First-principles data

PBEsol on r2SCAN+rVV10 geometries predicts that TiO$_2$:Y (rutile, 2 Y_Ti + 1 V_O in 12 f.u.) (lowest-energy arrangement identified, zero stress, space group P1, ideal rutile cell setting with a ≤ b) (remark: not checked against measurements; the rutile cell can't hold a distortion that may lower it) has an a-axis Born effective charge averaged over the Y atoms of 4.15 e, a bb component of the Born effective charge tensor averaged over Y sites of 4.10 e, a mean yttrium Born dynamical charge along c of 4.88 e, an a-axis Born effective charge averaged over the Ti atoms of 5.35 e, a bb component of the Born effective charge tensor averaged over Ti sites of 5.39 e and a mean titanium Born dynamical charge along c of 6.18 e.
PBEsol gives Y-doped rutile TiO$_2$ with 4 Y replacing Ti and 2 O vacancies per 8 formula units (lowest-energy arrangement identified, zero stress, space group P1, ideal rutile cell setting with a ≤ b) (remark: not checked against measurements; the rutile cell is probably only metastable) an a-axis Born effective charge averaged over the Y atoms of 3.75 e, a bb component of the Born effective charge tensor averaged over Y sites of 3.75 e, a mean yttrium Born dynamical charge along c of 4.38 e, an a-axis Born effective charge averaged over the Ti atoms of 4.28 e, a bb component of the Born effective charge tensor averaged over Ti sites of 4.59 e and a mean titanium Born dynamical charge along c of 4.29 e.